{"compound": "reaction N2H4* → 2 NH2* on Ir(211) precovered with 1.6 (EtCp) per nm²", "system": "1.82 nm² cell", "method": "optB88-vdW//rev-vdW-DF2", "remark": "the same calculation in rev-vdW-DF2 missed its lab check on clean surfaces' barriers; the clean surface's cell may differ in width", "energy of the transition state less that on the clean surface, both relative to the gas [eV]": 0.41}
{"compound": "reaction Ru(C2H5)Cp(CO)2* → Ru(C2H5)Cp(CO)* + CO* on Ru(10-15) precovered with 11.8 H per nm²", "system": "1.69 nm² cell", "method": "RPBE//rev-vdW-DF2", "remark": "the saddle has no imaginary mode on a rigid slab; it binds differently on the clean surface", "energy of the transition state less that on the clean surface, both relative to the gas [eV]": 1.57}
{"compound": "reaction Ni(iPr-dad)2* → Ni(iPr-dad)* + iPr-dad* on Ni/Si-terminated NiSi(111) precovered with 0.6 iPr-dad per nm²", "system": "1.54 nm² cell, iPr-dad: 1,4-diisopropyl-1,4-diazabutadiene", "method": "optB88-vdW//rev-vdW-DF2", "remark": "the same calculation in rev-vdW-DF2 missed its lab check on clean surfaces' barriers; the layer rearranges into a higher form than its reference, and a lower one may exist; the clean surface's value is doubtful; DFT didn't follow the whole path; it binds differently on the clean surface", "energy of the transition state less that on the clean surface, both relative to the gas [eV]": 0.82}
{"compound": "reaction Rh(acac)(cod)* → Rh(acac)* + cod* on Rh(111) precovered with 15.9 Zn per nm²", "system": "1.57 nm² cell, acac: acetylacetonate, cod: 1,5-cyclooctadiene", "method": "RPBE//rev-vdW-DF2", "remark": "the clean surface's value is doubtful; only an estimate, as no saddle converged; it binds differently on the clean surface", "energy of the transition state less that on the clean surface, both relative to the gas [eV]": 0.15}